DFT results

compound	symmetry	theory	bulk modulus K [GPa]
ScMn3Ge2	P63/mmc	DFT (r2SCAN)	86
RhPtSn2	Pmc21	DFT (r2SCAN)	118
SrBr2	P4/n	r2SCAN+rVV10	28
V3Mo3Si2	R32	DFT (r2SCAN)	240
TiV2Al3	Cmmm	DFT (r2SCAN)	116
PdGa4Al	I4/mcm	DFT (r2SCAN)	94
Bi2Cu2O2TeS	P4mm	DFT (r2SCAN)	80
CuGeP2	I-42d	DFT (r2SCAN)	93